Calculated properties

| Formula | Symmetry | System | Theory | Result |
|---|---|---|---|---|
| alpha-zinc pyrovanadate | No. 15 | nitrogen dopant on an oxygen site (N$_{\mathrm{O}}$), site 8f at 0.22 0.27 0.36 | r2SCAN with HSE06 band edges | 300 K emission peak width (FWHM) for capture of a CBM electron by the 0 charge state 0.63 eV |
| Ni5O8 | C2/m | - | r2SCAN+U | energy above the convex hull 83 meV per atom; calculated density 5.69 g/cm³ |